{"compound": "monoclinic KAsS3", "space_group": "P21, No. 4", "system": "neutral V_As center, supercell of 30 atoms", "method": "BLYP+D3(BJ)", "total magnetic moment per cell [μB]": 1, "maximum local spin moment [μB]": 0.374}
{"compound": "triclinic ZrSe2Br2", "space_group": "P-1, No. 2", "system": "neutral Br_i center, supercell of 30 atoms", "method": "LDA", "remark": "doubtful: the moment doesn't fit the electron count, so bands are partly filled on this k-mesh", "total magnetic moment per cell [μB]": 0.667, "maximum local spin moment [μB]": 0.129}
{"compound": "breyite (CaSiO3)", "space_group": "P-1", "system": "Sc substituting for Ca (site 1 of 3), 1 in 6", "method": "r2SCAN-L", "total magnetic moment per cell [μB]": 0.944, "maximum local spin moment [μB]": 0.712}
{"compound": "KVS2O8", "space_group": "R-3", "system": "neutral S interstitial, 36-atom cell", "method": "PBEsol", "total magnetic moment per cell [μB]": 6, "maximum local spin moment [μB]": 1.622}
{"compound": "rhombohedral bismuth iron oxide", "system": "B_Fe center, 1-in-8 replacement", "method": "LDA+U", "total magnetic moment per cell [μB]": 5.001, "maximum local spin moment [μB]": 4.133}
{"compound": "alpha-nickel(II) molybdate", "system": "Pt_Mo center (site 1 of 2), 1-in-4 replacement", "method": "N12", "remark": "doubtful: the moment doesn't fit the electron count, so bands are partly filled on this k-mesh", "total magnetic moment per cell [μB]": 8.245, "maximum local spin moment [μB]": 1.467}
{"compound": "wolframite-type gallium orthotantalate", "system": "Cr_Ta center, 1-in-8 replacement", "method": "r2SCAN", "total magnetic moment per cell [μB]": 1, "maximum local spin moment [μB]": 0.932}
{"compound": "Mg6SnO8", "space_group": "Fm-3m", "system": "Ag substituting for Mg, 1 in 24", "method": "mBEEF", "total magnetic moment per cell [μB]": 1, "maximum local spin moment [μB]": 0.481}
{"compound": "rhombohedral lanthanum gallium oxide", "space_group": "R-3c, No. 167", "system": "Hg_Ga center, 1-in-6 replacement", "method": "r2SCAN", "total magnetic moment per cell [μB]": 1, "maximum local spin moment [μB]": 0.221}
{"compound": "monoclinic Cs2PtP2", "space_group": "C2/c, No. 15", "system": "Se_P center, 1-in-12 replacement", "method": "SOGGA11", "total magnetic moment per cell [μB]": 1, "maximum local spin moment [μB]": 0.240}
{"compound": "tetragonal Rb2K2OBr2", "space_group": "I4/mmm, No. 139", "system": "neutral K_i center, supercell of 35 atoms", "method": "r2SCAN+D3(BJ)-ATM", "remark": "doubtful", "total magnetic moment per cell [μB]": 0.001, "maximum local spin moment [μB]": 0.000}
{"compound": "hexagonal CsLaTe2", "space_group": "P63/mmc, No. 194", "system": "neutral V_Te center, supercell of 32 atoms", "method": "MGGAC", "remark": "doubtful: the moment doesn't fit the electron count, so bands are partly filled on this k-mesh", "total magnetic moment per cell [μB]": 1.49, "maximum local spin moment [μB]": 0.107}
{"compound": "trigonal SrMnTeO6", "space_group": "P312, No. 149", "system": "neutral Kr_i center, supercell of 27 atoms", "method": "PBEsol", "total magnetic moment per cell [μB]": 9, "maximum local spin moment [μB]": 2.514}
{"compound": "AgCN4H4", "space_group": "P-1", "system": "Pt substituting for Ag, 1 in 4", "method": "LDA", "total magnetic moment per cell [μB]": 1, "maximum local spin moment [μB]": 0.468}
{"compound": "hexagonal lanthanum sesquioxide", "system": "Pb_La center, 1-in-18 replacement", "method": "r2SCAN+rVV10", "total magnetic moment per cell [μB]": 1, "maximum local spin moment [μB]": 0.148}
{"compound": "SrV3O7", "space_group": "Pmmn", "system": "Al substituting for V (9-fold site), 1 in 12", "method": "r2SCAN", "total magnetic moment per cell [μB]": 10, "maximum local spin moment [μB]": 0.763}
{"compound": "γ-TaNO", "system": "Pb_Ta center (next to 4 N and 2 O), 1-in-16 replacement", "method": "r2SCAN", "total magnetic moment per cell [μB]": 1, "maximum local spin moment [μB]": 0.602}
{"compound": "trigonal Ga4Al2PSb5", "space_group": "P3m1, No. 156", "system": "Ge_Ga center (site 4 of 4), 1-in-12 replacement", "method": "PBEsol", "remark": "doubtful: two programs disagree under PBEsol", "total magnetic moment per cell [μB]": 0.349}
{"compound": "trigonal GaBAs2", "space_group": "P3m1, No. 156", "system": "Se_As center (site 3 of 6), 1-in-24 replacement", "method": "HSE06", "remark": "doubtful", "total magnetic moment per cell [μB]": 0.000, "maximum local spin moment [μB]": 0.000}
{"compound": "zinc blende Si0.5Ge0.5", "space_group": "F-43m, No. 216", "system": "Li_Si center, 1-in-27 replacement", "method": "HSE12s", "remark": "doubtful", "total magnetic moment per cell [μB]": 3}
{"compound": "Ba2AuO2I", "space_group": "R-3m", "system": "neutral Au vacancy, 24-atom cell", "method": "PBEsol", "total magnetic moment per cell [μB]": 1, "maximum local spin moment [μB]": 0.098}
{"compound": "η-Fe5Si3", "method": "HSE06", "remark": "doubtful", "total magnetic moment per cell [μB]": 42.36}
{"compound": "MgSnPAs", "space_group": "I212121", "system": "Ge substituting for As, 1 in 8", "method": "mBJ", "total magnetic moment per cell [μB]": 1, "maximum local spin moment [μB]": 0.334}
{"compound": "trigonal SrRuIrO6", "space_group": "P312, No. 149", "system": "neutral O_i center, supercell of 27 atoms", "method": "r2SCAN+rVV10", "remark": "doubtful", "total magnetic moment per cell [μB]": 3, "maximum local spin moment [μB]": 1.474}